formula; symmetry; system; functional; computed VBM–CBM gap [eV]; measured
InAl2As3; Cmc21; -; DFT-PBEsol; 1.14; -
orthorhombic C₂TiV₂; Immm; -; MS-PBEl; 0.00; -
tetragonal NiSi₂YZn(100); I4̄m2; thickness t = 5.9 Å; DFT (r2SCAN); 0.00; -
rhombohedral Ru₄Ti₃W(112̄0); R3̄m; thickness t = 10.8 Å; HSE12s; 0.00; -
RhIn2; -; (10-10) film, about 13 Å thick; hybrid DFT (HSE06); 0.00; -
hexagonal Ag₅Pt(101̄0); P6̄2m; thickness t = 8.5 Å; DFT (r2SCAN); 0.00; -
BaSr3Pd; Cmc21; -; DFT (r2SCAN); 0.00; -
tetragonal La₄OSn₂(100); I4/mmm; thickness t = 9.6 Å; DFT (LDA); 0.00; -
orthorhombic CaGaZn₃; Fmm2; -; DFT (r2SCAN); 0.00; -
Mg2GeO4; Fd-3m; -; hybrid DFT (HSE06); 5.30; Mg2GeO4 (spinel, Fd-3m): optical gap = 5.1 eV (film, spectroscopic ellipsometry)
RuCo4Ni; Amm2; (110) surface, 4.3 Å film; hybrid DFT (HSE06); 0.00; -
rhombohedral Al₂CuNi; R3m; -; DFT (LDA); 0.00; -
rhombohedral F₃Na₃O₃W; R3; -; hybrid DFT (HSE06); 5.74; -
monoclinic GaInSSe; P2/m; -; HISS; 2.37; -
monoclinic CoP₂Ru(001); P2₁/m; thickness t = 5.8 Å; DFT (r2SCAN); 0.00; -
hexagonal In₂IrMg₄Pt(112̄0); P6̄m2; thickness t = 11.5 Å; HSE12; 0.00; -
tetragonal AsBaCdF(100); P4/nmm; thickness t = 10.9 Å; hybrid DFT (HSE06); 1.49; -
Ag4AlGa; Pmc21; -; HISS+SOC; 0.00; -
tetragonal BaO₃Ti; -; -; DD-RSH-CAM; 4.50; band gap = 3.3 eV (perovskite, approximate)
hexagonal Al₃Cr(0001); P6₃/mmc; thickness t = 9.1 Å; DFT (r2SCAN); 0.00; -
trigonal GaInTe; P3m1; -; HSE12; 0.00; -
orthorhombic HfSe₄Ti(110); Imma; thickness t = 7.7 Å; DFT-PBEsol; 0.00; -
tetragonal CoIr₂Zn(110); P4mm; thickness t = 3.8 Å; HSEsol; 0.00; -
Ga2Al2NP3; Cm; (010) surface, 3.7 Å film; DFT (LDA); 2.29; -
Pd₂Sc₃Zn; -; (110) film, about 9 Å thick, with gold in place of the outermost palladium; hybrid DFT (HSE06); 0.00; -
hexagonal Al₃Co₂PdZr₃(101̄0); P6̄2m; thickness t = 18.0 Å; r2SCAN+rVV10; 0.00; -
Mg3HfTi2Pd6; Cmmm; -; hybrid DFT (HSE06); 0.00; -
rhombohedral Cd₂HgSe₅Zn₂; R3m; -; HISS; 1.42; -
trigonal CN₃VW₃(112̄0); P3m1; thickness t = 7.1 Å; mBEEF; 0.00; -
orthorhombic AuBa₂Cu(010); Amm2; thickness t = 9.1 Å; BLYP; 0.00; -
tetragonal Cd₂OSe(110); I4̄2d; thickness t = 7.9 Å; hybrid DFT (HSE06); 1.71; -
rhombohedral NiRuSi₃W(112̄0); R3m; thickness t = 5.8 Å; DFT-PBEsol; 0.00; -